Formula, Space group, System, Functional, Remark, Result
reaction NiCp(NO)* + H* → Ni(NO)* + CpH* on Si-terminated NiSi2(111), -, -, RPBE//rev-vdW-DF2, this method puts whole depositions too far uphill, "surface reaction energy ΔE, each adsorbate in its own cell -0.55 eV"
reaction 2 RhAl(s) + [RhCl3]2(g) → 2 AlCl3(s) + 4 Rh(s), -, -, optB88-vdW//rev-vdW-DF2, "this method missed its lab check, putting depositions too far uphill", ΔE_rxn (electronic) -8.08 eV; Gibbs free energy change at 200 °C for gaseous reactants and products each at 1 bar -6.66 eV; Gibbs free energy change at 300 °C for gaseous reactants and products each at 1 bar -6.38 eV; Gibbs free energy change at 400 °C for gaseous reactants and products each at 1 bar -6.11 eV
reduced-density amorphous InGaZnO₄ (ρ = 5.24 g cm⁻³), -, "O atom (bonded to 1 In, 1 Ga and 1 Zn; 3.72 Å from the defect) at interstitial H (charge +1; as a hydroxyl; nearest metals Zn at 2.5 Å, In at 2.7 Å, Ga at 3.2 Å, Ga at 3.4 Å and Zn at 3.5 Å)", HSE06 on r²SCAN geometries, such values missed their lab check; a learned potential made the glass, ¹⁷O quadrupole coupling C_Q (eQV_zz/h) 3.13 MHz
cyclo[CH2CH2CH2CH2CH2] adsorbed on Ru(10-15), -, -, detailed balance with unit sticking on rev-vdW-DF2, this method missed its lab check on binding energies, log10(kd/s⁻¹) for desorption at 200 °C 8.4; log10(kd/s⁻¹) for desorption at 300 °C 9.8; log10(kd/s⁻¹) for desorption at 400 °C 10.8
Ruddlesden-Popper ZrBa₂O₄, "I4/mmm, No. 139", -, r²SCAN+rVV10 with PBEsol's Born charges and ε∞, functionals give different space groups, ε(0) (at 0 K) 33.6
gas-phase reaction [Ga(NEt2)3]2 → 2 Ga(NEt2)3, -, -, ωB97M(2)//PBE0-D3(BJ), not checked against measurements, reaction enthalpy for dissociation at 298 K 153.7 kJ/mol
gaseous InMeBr, -, name: bromo(methyl)indium, CCSD(T)//ωB97X-D3(BJ), not checked against measurements, vertical ionization energy 7.79 eV; adiabatic ionization potential 6.85 eV; electron affinity (vertical) 1.76 eV; adiabatic electron affinity (EA_a) 2.23 eV; anion vertical detachment energy 2.48 eV
hafnon (HfSiO₄), -, "interstitial H, spin state with total moment 0 μB for defect charge +1 and 1 μB for defect charge 0", DD-r²SCAN, one charge is never the lowest (negative U), (0/+1) CTL above the VBM 6.84 eV; donor ionization energy (0/+1) 1.74 eV
CF₃CH₂OH on the (101) face of low-cristobalite SiO₂ bearing 4.9 single silanol groups per nm², -, "non-dissociative adsorption, θ = 0.61 nm⁻²", r²SCAN+rVV10, this method missed its lab check, Ead (negative values indicate attraction to the surface) -0.75 eV
coincidence interface of Mo(110) with Ta-terminated WC-type TaN(0001), -, "15:14 heterointerface supercell, azimuthal angle 0.4°, misfit strain of 1.4% and -0.7% accommodated in TaN", r²SCAN+rVV10, not checked against measurements; an idealized interface, "work of cleaving inside the Mo, leaving its interfacial layer attached 6.72 J m-2"
polar Pca2₁ Hf₀.₅Zr₀.₅O₂ containing La on 6.25% of cation sites together with compensating O-site vacancies on 1.56% of O sites, -, "(001) layer under equibiaxial strain of +1%, one Hf₁₅Zr₁₅La₂O₆₃ special quasi-random cell, domain-wall-free switching through Pbcm with oxygen displaced across the cation layers", r²SCAN+rVV10, -, anion switching displacement relative to the cations (mean) 0.712 Å; effective anion charge averaged over the switching path -2.06 e
reaction Mo((CH3)3CN)2Cl2* + BH2* → Mo((CH3)3CN)2Cl* + BH2Cl* on Mo(110), -, -, rev-vdW-DF2, this method puts whole depositions too far uphill, "surface reaction energy ΔE, each adsorbate in its own cell 0.76 eV"
free-standing slab model of the (010) surface of polar orthorhombic Pmn2_1 HfO₂ containing 2 cation layers, -, "indices based on a 3.4 × 5.1 × 3.8 Å unit cell, bare surfaces", r²SCAN+rVV10, the same calculation in HSE06 missed its lab check; the k-mesh can miss a band edge, mean bulk-based ionization potential (IP) of the top and bottom surfaces 7.81 eV
dissociation of adsorbed SiHCl₂ into adsorbed SiCl₂ and H on Si/Ti-terminated C54 TiSi₂(131) (a < b < c setting), -, -, harmonic transition-state theory on optB88-vdW//rev-vdW-DF2, "the same calculation in rev-vdW-DF2 missed its lab check on barriers; the barrier may be too low, as DFT didn't follow the whole path", "log10(kf/s⁻¹) at 200 °C 6.0; log10(kf/s⁻¹) at 300 °C 7.3; log10(kf/s⁻¹) at 400 °C 8.2; log10 of the reverse rate constant in s⁻¹ at 300 °C, per site at unit coverages 4.9"
gas-phase reaction HfCp2Cl2 + Si(O)(OSiH3)2 → Hf(OSi(OSiH3)2(cyclo[CHCHCHCHCH]))CpCl2, -, "second reactant: a molecular model of a silanone, which is an Si=O; surface modeled: silica", PW6B95-D3(BJ)//ωB97X-D3(BJ), not checked against measurements, activation enthalpy at 298 K relative to the separated reactants on the singlet surface 48.9 kJ/mol
single Nb atom on freestanding 1H-phase MoSe₂ monolayer with both Se atoms removed from each of two neighbouring columns, -, -, rev-vdW-DF2 on r²SCAN+rVV10 geometries, not checked against measurements; a trap on the path costs more to leave; leaving the opening costs more, energy barrier for passing through the monolayer from the landing site 0.47 eV